Simulation summary

intermetallic Ba2Ir2In3 in C2/m, No. 12 / r²SCAN / density of states at the Fermi level with spin-orbit coupling: 0.45 per eV per atom
lutetium scandium oxide LuScO3 in P6_3cm, No. 185 / HSE06 / calculated band-gap energy: 4.7 eV
lanthanum yttrium zirconium arsenide La2YZrAs4 in P2/m, No. 10 / r2SCAN+rVV10 / bare intraband plasma frequency ħω_p: 3.56 eV / lowest principal unscreened plasma frequency: 3.47 eV / lowest plasmon energy: 0.92 eV / transparency bandwidth above the plasmon resonance: 0.08 eV / solar energy absorption of an opaque layer: 61 % / visible light transmission (VLT) through a 10 nm film: 35 %
intermetallic Ba2Au3In4Sn in P-4m2, No. 115 / r²SCAN / Drude plasma energy ħΩ_p: 4.06 eV / Fermi-surface rms average of v_F: 5.91 ×10⁵ m/s / ρ_0 × λ: 18.3 ×10⁻¹⁶ Ω m² / lowest free-carrier plasma energy: 2.78 eV / largest principal value of ω_p: 4.57 eV / best-axis ρλ: 14.7 ×10⁻¹⁶ Ω m²